We ran r2SCAN+rVV10 on CsHg2Cl5 (P2_1/m) and found that its theoretical density is 5.09 g/cm³, its formation energy with respect to competing phases is 0 meV/atom and its cohesion energy is 2.36 eV per atom.
We ran r2SCAN+U on Na2Ti3Cl8 (R-3m) and found that its theoretical density is 2.46 g/cm³ and its formation energy with respect to competing phases is 4 meV/atom.
When beta-trisilicon tetranitride is calculated with DFT (r2SCAN), the theoretical density is 3.20 g/cm³, the formation energy with respect to competing phases is -500 meV/atom and the cohesion energy is 6.02 eV per atom. Experimentally, it has a density of 3.1 g/cm³ (β, ceramic, hot-pressed). Experimentally, Si3N4 (hexagonal) has a cohesive energy of 5.93 eV per atom (atomization energy from thermochemical data at 298 K).
When 1T-SiTe2 (P-3m1) is calculated with r2SCAN+rVV10, the theoretical density is 5.62 g/cm³, the formation energy with respect to competing phases is 121 meV/atom, the cohesion energy is 3.24 eV per atom and the DOS at EF is 0.49 per eV per atom. As measured, SiTe2 (CdI2 type, P-3m1) has a density of 4.39 g/cm³ (pycnometry).